Calculated properties

Crystal & Symmetry & System & Method & Calculated band gap [eV] & measured \\
\hline
ordered In$_{0.5}$Ga$_{0.5}$Se & No. 186 & - & HSE06@PBE & 1.1 & - \\
AlInScN$_3$ & No. 156 & -1% (0001) biaxial strain & DFT (PBEsol) & 1.6 & - \\
AlGa$_2$LuS$_6$ & No. 146 & (0001)-plane biaxial strain: +4.5%, cell clamped out of plane & HSE06@PBE & 1.5 & - \\
VMoC$_2$ & No. 51 & +1.5% (010) biaxial strain & DFT (PBEsol) & 0.0 & - \\
CuLiCl$_2$ & No. 166 & external pressure of 6 GPa & HSE06 hybrid DFT & 4.4 & - \\
ordered AlSb$_{0.75}$As$_{0.25}$ & No. 215 & - & HSE06@PBE & 1.3 & - \\
ordered Sn$_{0.125}$Ge$_{0.625}$Si$_{0.25}$ & No. 160 & +0.75% (0001) biaxial strain & r2SCAN meta-GGA & 0.0 & - \\
Pb$_3$S$_2$Se & No. 164 & +0.8% (0001) biaxial strain & HSE06 hybrid DFT & 0.4 & - \\
GaSe & Fm-3m & - & DFT (PBE) & 0.0 & GaSe (phase not stated): band gap 2.13 eV (0 K) \\
Cd$_3$Ni$_4$Si$_3$ & No. 6 & - & DFT-LDA & 0.0 & - \\
hexagonal Li$_3$P & No. 194 & +2% (0001) biaxial strain & PBE+D3 & 0.7 & - \\
willemite-II Si$_3$N$_4$ & - & - & DFT-LDA & 4.0 & Si3N4 (amorphous): band gap 5.0 eV (approximate value) \\